Simulation summary

Q: What does DFT-HSE06 give for InAl3N4 in P-43m?
A: The calculated energy band gap is 3.76 eV.

Task: estimate the WC result for La2P in Pnnm.
Answer: calculated energy band gap 0.00 eV